Computed values

the Zr5UC6 (131) surface in C2/m, monoclinic was studied in r2SCAN meta-GGA, where its work function equals 3.26 eV.
the Bi2In5Te (211) surface in I4/mcm, tetragonal was studied in r²SCAN+rVV10, where its work function equals 4.25 eV.
Within r2SCAN meta-GGA, the ZnBa4O (310) surface in Cmcm, orthorhombic is found to have a work function of 2.33 eV.
Within r2SCAN meta-GGA, the AlB2-type USi2 (10-10) surface is found to have a work function of 4.67 eV. When USi2 (phase not stated) is measured, the work function is 3 eV (thermionic emission).
the NiMoB2 (113) surface in Pnma, orthorhombic (NSP calculation) was studied in r2SCAN meta-GGA, where its work function equals 4.73 eV.
the Ga2Fe5Si (112) surface in I4/mmm, tetragonal was studied in r2SCAN meta-GGA, where its work function equals 4.29 eV.
the ordered Ti2Ga2.5Al0.5 (121) surface in P4/m, tetragonal was studied in r2SCAN meta-GGA, where its work function equals 4.37 eV.
the YLaO2 (01-12) surface in R-3m, rhombohedral was studied in r2SCAN meta-GGA, where its work function equals 2.41 eV.
the Fe8Mn (5-4-13) surface in R-3, rhombohedral was studied in r2SCAN meta-GGA, where its work function equals 4.06 eV.
Within r2SCAN meta-GGA, the Chevrel-phase Mo3S4 (11-20) surface is found to have a work function of 5.48 eV.
The (100) surface of KBaBi2O6 in I-42m was studied in r2SCAN meta-GGA, where its work function equals 5.85 eV.
Within r2SCAN meta-GGA, the (10-10) surface of Zr4SiC2 in P63/mmc is found to have a work function of 3.20 eV.
the AgCu6 (112) surface in Immm, orthorhombic was studied in r2SCAN meta-GGA, where its work function equals 4.51 eV.
Within r2SCAN meta-GGA, the Ba3Ge2N2 (30-1) surface in P21/m, monoclinic is found to have a work function of 2.51 eV.
the Co2Fe15Dy2C (001) surface in C2/m, monoclinic was studied in r2SCAN meta-GGA, where its work function equals 3.77 eV.
the NiMg4Sr (001) surface in Pmma, orthorhombic (NSP calculation) was studied in r2SCAN meta-GGA, where its work function equals 2.70 eV.
Within r2SCAN meta-GGA, the (131) surface of TiGaGe in Cmcm is found to have a work function of 4.16 eV.
the Hf3Sc2N4 (201) surface in C2/m, monoclinic was studied in r2SCAN meta-GGA, where its work function equals 3.17 eV.
Within r2SCAN meta-GGA, the In4C3 (0001) surface in R-3m, rhombohedral is found to have a work function of 3.15 eV.
Within r2SCAN meta-GGA, the Ag3Sc (100) surface in Pmmn, orthorhombic is found to have a work function of 4.09 eV.
Within r2SCAN meta-GGA, the full-Heusler VFe2Si (331) surface is found to have a work function of 4.08 eV.
the V4Sr4O11 (010) surface in C2/m, monoclinic was studied in r2SCAN meta-GGA, where its work function equals 3.16 eV.
the Y5Ge3C (11-22) surface in P63/mcm, hexagonal was studied in r2SCAN meta-GGA, where its work function equals 3.45 eV.
the Pd2Mg (210) surface in Pnma, orthorhombic was studied in r2SCAN meta-GGA, where its work function equals 4.41 eV.